First-principles data

Calculations on the gas-phase reaction Hf(MeCp)2(CH3)2 + SiH(NH2)3 → HfH(MeCp)2(CH3) + Si(CH3)(NH2)3 (second reactant: a molecular model of a hydride on nitride; surface modeled: silicon nitride) with ωB97X-D3(BJ) yield a reaction entropy at 298 K and 1 bar of 15.2 J/(mol K) and a zero-point contribution to the reaction enthalpy of -2.2 kJ/mol.

Calculations on atomic hydrogen on Mo(321) at a preadsorbed ethylbenzene coverage of 1.8 nm⁻² (1.67 nm² cell, PhEt: ethylbenzene) with RPBE//rev-vdW-DF2 (remark: the same calculation in rev-vdW-DF2 missed its lab check on clean surfaces) yield a formation energy (against H2(g)) of -0.37 eV.